Simulation summary

hybrid DFT (HSE06) gives In substituting for Au (next to 10 Ag and 2 Au) in Au3Ag7 (P-1) (1 in 9) a density of states within about 0.4 eV of the Fermi level of 0.225 states/eV per atom.
optB86b-vdW predicts that neutral antisite Si on the vanadium sublattice (Si<sub>V</sub>) in hexagonal C1 Si1 V2 (P6<sub>3</sub>/mmc) (32-atom cell, chemical potentials of the pure elements) (remark: doubtful: it includes the strain energy of another functional's geometry) has a formation energy of 3.48 eV.
SevenNet-l3i5 (machine-learned potential) predicts that Ir3Co4 (R-3m) has a bulk modulus of 282 GPa.
r2SCAN+SOC predicts that Ga on the Si site (Ga<sub>Si</sub>) in orthorhombic Rh2 Si1 (Pnma) (sublattice concentration 1/8) has a density of states within about 0.4 eV of the Fermi level of 0.641 states/eV per atom.
hybrid DFT (HSE06) gives Se on the Te site (Se<sub>Te</sub>) (site 1 of 4) in trigonal Mo1 Te4 Ti1 (P-3m1) (sublattice concentration 1/24) (remark: doubtful: it includes the strain energy of another functional's geometry) a substitution energy of -0.76 eV.
DFT (r2SCAN) predicts that a neutral missing Mg atom (v<sub>Mg</sub>) (site 1 of 4) in triclinic Cd1 Mg4 O8 Zn3 (P1) (periodic cell with 32 atoms) has a net spin moment of the cell of 1.937 μB and a largest spin moment on one atom of 0.381 μB.
HSE12 gives a (10-11)-oriented AlB2-type YB<sub>2</sub> surface (P6/mmm) (20.5 Å slab) a work function of 3.22 eV.
DFT (r2SCAN) predicts that neutral antisite Ag on the In sublattice (Ag<sub>In</sub>) in trigonal Ag5 Au4 In1 Sn2 (P3m1) (periodic cell with 48 atoms) has a mean outward shift of the defect site's first shell of neighbours of -0.012 Å and a largest shift of a host atom of 0.026 Å.